| Formula | Space group | Case | Functional | Formation energy [eV] |
|---|---|---|---|---|
| Bi$_2$GeSb$_2$Te$_7$ | P3m1, No. 156 | $\mathrm{Sb_{Te}}$[0] (site 5 of 7), 36-atom cell, from the pure elements | DFT-LDA | 0.87 |